r²SCAN run on orthorhombic Ni₅ZnGa₂(110) (Cmmm, #65), without spin polarization finished: work function = 4.35 eV